HSE06 gives an O vacancy near the interface of amorphous ZrO2 on amorphous Al2O3 (0.1 Å into the amorphous Al2O3 from interface 1, at a site bonded to 2 Al + 1 Zr) (remark: one site in one model; the glass itself may hold the carrier; this method missed its lab check) a transition level above valence band of amorphous ZrO2 (0/-1) of 4.66 eV, a transition level below conduction band of amorphous ZrO2 (0/-1) of 0.41 eV, a transition level above valence band of amorphous Al2O3 (0/-1) of 4.70 eV and a transition level below conduction band of amorphous Al2O3 (0/-1) of 0.74 eV.
HSE06 gives As on Ga's site with added H near the interface of Al2O3 on cation-terminated In0.5Ga0.5As(001) (3.1 Å from interface 1 into the In0.5Ga0.5As, whose upper (001) face is cation-terminated and abuts Al2O3) (remark: one site in one model; the passivant doesn't stay bonded at the defect; not checked against measurements) a passivation reaction energy (negative if exothermic) exchanging atoms with H2 molecules (Fermi level at mid-gap of In0.5Ga0.5As) of 0.20 eV.
rev-vdW-DF2//r2SCAN+rVV10 predicts that the reaction O-H* + Si2Cl6 → O-Si(SiCl3)Cl2* + HCl (first ligand exchange; SiCl3 = trichlorosilyl) on hydroxylated MgO(111), with 13.1 bridging OH per nm² (lateral cell size 0.91 nm²) (remark: not checked against measurements; includes a rearrangement of the surface; that state lies past the path's highest saddle) has an adsorption energy before reaction (negative if bound) of -1.12 eV.
ωB97X-D3(BJ) gives gaseous TiCl3(dmae) (name: trichloro(2-dimethylaminoethoxo)titanium) a shortest Ti-Cl distance (center to ligand) of 2.211 Å, a longest Ti-Cl distance (center to ligand) of 2.234 Å, a Ti-O distance of 1.782 Å, a Ti-N distance of 2.366 Å, a smallest Cl-Ti-Cl angle of 97 degrees and a largest Cl-Ti-Cl angle of 115 degrees.
HSE06 gives Ir at the Sn position (IrSn) in rutile SnO2 in P4_2/mnm, no. 136 (charge +1, spin 1, about D2h symmetry, nucleus: Sn with 6 O at 2.06 to 2.07 Å, 4.77 Å from the atom with the most spin, mean of 4 alike) (remark: the isotropic part lacks core polarization) an isotropic ¹¹⁹Sn hyperfine coupling a of 2.13 MHz and an axial ¹¹⁹Sn hyperfine coupling b (A∥ = a + 2b) of -0.23 MHz.
a collision-limit estimate on ωB97M(2)//PBE0-D3(BJ) gives the gas-phase reaction AlMeCl2(thf) → AlMeCl2 + THF (thf: tetrahydrofuran) (remark: not checked against measurements) a log10 of an upper bound on the high-pressure rate constant in s⁻¹ (200 °C) of 4.7, a log10 of an upper bound on the high-pressure rate constant in s⁻¹ (300 °C) of 7.2 and a log10 of an upper bound on the high-pressure rate constant in s⁻¹ (400 °C) of 8.9.
HSE06 predicts that Be at the Si position neighboring Ge at the Si position (BeSi–GeSi) in 4H-SiC (4H polytype, charge -1, spin 1/2, on the hexagonal site of Si and the hexagonal site of Si, about C1 symmetry, nucleus: C with 3 Si at 1.85 to 1.86 Å, with the most spin) has an isotropic ¹³C hyperfine coupling a of 73.6 MHz, an axial ¹³C hyperfine coupling b (A∥ = a + 2b) of 50.6 MHz, a net spin on the atom (in its Voronoi cell) of 0.546 electrons, a net s spin on the atom (in its PAW sphere) of 0.020 electrons and a net p spin on the atom (in its PAW sphere) of 0.286 electrons.
LAK on r2SCAN geometries gives an O atom (neighbours Ga at 1.78 Å (which has 3 O), Zn at 1.94 Å (5 O), Zn at 2.03 Å (5 O); 3.08 Å from the defect) at an O vacancy holding one H (charge 0; as H on metal; the missing O was bonded to 1 In and 2 Ga; nearest metals Ga at 1.7 Å, In at 2.2 Å, Ga at 2.9 Å, Ga at 3.2 Å and Ga at 3.6 Å) in amorphous oxide with a metal composition of In:Ga:Zn = 1:4:1 (remark: not checked against measurements; a learned potential made the glass; it may ionize in a larger cell; this form is never the stable one in HSE06) an isotropic ¹⁷O hyperfine coupling of -44.7 MHz, a principal ¹⁷O hyperfine value (smallest in size) of -28.7 MHz, a principal ¹⁷O hyperfine value (middle in size) of -28.9 MHz and a principal ¹⁷O hyperfine value (largest in size) of -76.6 MHz.
r2SCAN+rVV10 gives the reaction Br* + H* → HBr (ligand's removal by adsorbed hydrogen; following HBr → Br* + H*) on Pt(111) surface, no adsorbates or surface termination groups (lateral cell area of 1.07 nm²) (remark: not checked against measurements; its electronic state is in doubt) a reaction energy (to the separated products) of 1.81 eV.
r2SCAN+rVV10 gives the reaction Si-O + NH3 → Si-NH2 + H-O of one molecule with one Si-O bond in amorphous Hf2Si2O5N2 (at one 1.61 Å bond picked for a low transition state, with the attacked Si bonded to 3 O and 1 N, and the leaving O to 1 Si and 1 Hf at an angle of 166° to the bond) (remark: barely checked against measurements; a learned potential made the glass; other bonds change too; probably about 0.2 eV too low, to judge by coupled cluster on molecules; the search is unsure in glasses with a metal; the highest of 2 saddles; the attacked bond doesn't fully break; a higher saddle may lie on the way) a transition-state energy (relative to the free gas and the empty glass) of 0.52 eV.
ωB97X-D3(BJ) gives the gas-phase protolysis Pt(CH3)(cod)(OH) + H2O → Pt(cod)(OH)2 + CH4 (cod: 1,5-cyclooctadiene) a reaction entropy at 298 K and 1 bar of -14.9 J/(mol K) and a zero-point contribution to the reaction enthalpy of 1.7 kJ/mol.
r2SCAN+rVV10 gives a 4-atom Bi cluster on bare TiC(100) (lowest heaped or upright form) a shortest Bi-Bi distance within the cluster of 2.98 Å, a shortest distance to a surface C atom of 2.29 Å, a net Bader charge on the cluster of 0.52 e, a net Hirshfeld spin moment on the cluster of 0.0 μB and an adhesion energy against the free cluster frozen in this shape (positive if bound) of 4.87 eV.